Calculated properties

## uncharged 180° domain wall in an SnS-type monolayer of Pb2STe (Pb and S above, Pb and Te below), started on a row with an upper metal, two walls per 10 cells
LDA results
remark: not checked against measurements; the wall may be at a saddle, and functionals differ widely
DW energy E_DW (negative if the striped state is preferred): 14.04 meV/Å
domain-wall width from the steepest row-to-row gradient: 8.4 Å
maximum polar displacement between domain walls normalized to the single-domain value: 1